B3LYP-D4/C-PCM run on second transition state in the aqueous cleavage of the Si-O bond of Si(SiH3)3-OH (a cluster model of silicon) by F⁻, 3 further explicit waters, etchant at 1 mol/L, associative path; at this point: Si-O breaks and 2 H transfers finished: Si-O bond distance (bond to the leaving group) = 2.510 Å, magnitude of the unstable-mode frequency = 901 cm-1
r2SCAN+rVV10 run on vacancy-compensated Ba-doped Pca2₁ HfO₂, Ba on 3.12% of cation sites and vacancies on 1.56% of O sites, Hf₃₁BaO₆₃ SQS (one configuration), (111) film strained biaxially by +1%, collective polarization reversal with role reversal of polar and spacer layers finished: mean anion shift relative to the cation sublattice = 0.527 Å, effective charge of an anion over its travel = -1.94 e
r2SCAN+rVV10 run on GeSe₂ in the amorphous state, reaction Se-Se + HF → Se-F + H-Se of one molecule with one Se-Se bond, at one 2.41 Å bond picked for a low transition state and for a low product, with the attacked Se bonded to 1 Ge and 1 Se, and the leaving Se to 1 Ge and 1 Se at an angle of 86° to the bond, at the transition state (remark: a learned potential made the glass) finished: imaginary normal-mode frequency with the remainder of the glass matrix immobilized = 220 cm-1, distance of the leaving Se from the Se under attack = 3.69 Å, Se–F distance (attacked atom to the molecule's F) = 2.13 Å, separation between the incoming molecule's F and the transferred H = 1.36 Å, distance d(Se–H) between the leaving and transferred atoms = 1.59 Å
r2SCAN+rVV10 run on AlN(10-10), with one OH on each top Al and one H on each top N, after adsorbing 8.6 HF per nm², in-plane supercell area: 0.93 nm2 (remark: a rebuilt layer, which a real surface needn't reach; the starting surface has a lower form) finished: average Bader charge on added H atoms coordinated to 1 N = 0.38 e, average H–N bond length of added H bonded to 1 N = 1.017 Å
ωB97X-D3(BJ) run on gaseous Rh(EtCp)(CO)2⁻, doublet, anion of: dicarbonyl(ethylcyclopentadienyl)rhodium finished: shortest center-to-ligand Rh-C distance = 1.852 Å, longest Rh(center)–C(ligand) distance = 2.570 Å, C–Rh–C angle = 95 °, smallest C-Rh-EtCp angle = 131 degrees, largest C-Rh-EtCp angle = 134 degrees
RPBE run on Ni-doped Σ11 (113)[1-10] symmetric tilt grain boundary in fcc Rh, solute coverage of one atom per 0.84 nm² (remark: the same calculation in r2SCAN missed its lab check) finished: ΔE_seg for the most stable segregation site, bulk Rh substitutional reference (negative = attractive) = -0.08 eV
r²SCAN run on amorphous In-Ga-Zn oxide (In:Ga:Zn = 1:1:4), 12 O atoms (those within 4 Å of the defect) at an O vacancy (charge 0; the missing O was bonded to 1 Ga and 2 Zn; nearest metals Ga at 1.5 Å, Zn at 1.7 Å, Zn at 1.7 Å, Zn at 3.4 Å and Zn at 3.4 Å) (remark: not checked against measurements; a learned potential made the glass) finished: mean initial-state ΔE_B(O 1s) relative to the same atoms with no defect = -0.02 eV
r²SCAN run on oxygen interstitial (O_i) in a-In-Ga-Zn-O with In:Ga:Zn = 4:1:1, at a site where it rests at charge 0 as a peroxide ion, with O bonded to Ga at 1.94 Å, Zn at 2.11 Å, In at 2.47 Å, and O bonded to In at 2.25 Å, In at 2.29 Å (remark: a learned potential made the glass; not checked against measurements, and a related check on crystals missed; the RPA puts such levels lower in energy; one site in one model) finished: trap depth E_c − E_t (0/2-) = 0.54 eV
transition-state theory on r2SCAN+rVV10 run on monoclinic ZrO₂(-111), hydroxylated (4.5 bridging OH per nm²), H2 adsorbed on a full inhibitor layer of butylphosphonic acid (bound by BuPO3H2 + OH* → PC4H10O3* + H2O; 4.5 per nm²), 1.33 nm² supercell, gas pressure 10 Pa (remark: this method missed its lab check on layers' densities and losses; the reference surface relaxed to a lower form) finished: log10 of the equilibrium fractional coverage by the intact molecule at 250 °C, ignoring reactions = -6.7
r²SCAN run on sinoite (disilicon dinitride oxide), N-on-O antisite defect complexed with B on the Si site (NO–BSi), defect charge of +2 (remark: the ground state's spin is unsure; the vacancy's electrons may be shared out unevenly) finished: QTAIM charge of a single N atom 0.8 Å away from the defect centre = -0.67 e, q_Bader(N) for one atom 2.0 Å from the defect center (lower of 2 distinct values at this distance) = -2.13 e, N QTAIM charge (single atom, 2.0 Å from the defect centre, higher-valued of 2 site types there) = -1.12 e, QTAIM charge of a single N atom 2.1 Å away from the defect centre = -2.26 e, q_Bader(Si) for one atom 3.1 Å from the defect center (lower of 2 distinct values at this distance) = 2.95 e, Si QTAIM charge (single atom, 3.1 Å from the defect centre, higher-valued of 2 site types there) = 3.13 e
RPBE run on W (wolfram) [Im-3m, #229], substitutional Pd dopant (PdW) (remark: the same calculation in PBEsol missed its lab check) finished: isotropic elastic dipole (positive for lattice expansion) = -0.5 eV
ωB97X-D3(BJ) run on gaseous MoCl5(NHMe2), name: pentachloro(dimethylamine)molybdenum finished: highest Hirshfeld spin population among the chlorine atoms = 0.05, Hirshfeld spin population on the dimethylamine ligand = 0